| crystal | symmetry | method | remark | ΔE_mix vs. Pm3̄m Ba₃NAs and Pm3̄m Ba₃NP [meV/atom] |
|---|---|---|---|---|
| cubic AsBa₆N₂P | Fm3̄m | vdW-DF-cx | doubtful: the cell and its end members may not have kept one structure | 0.593 |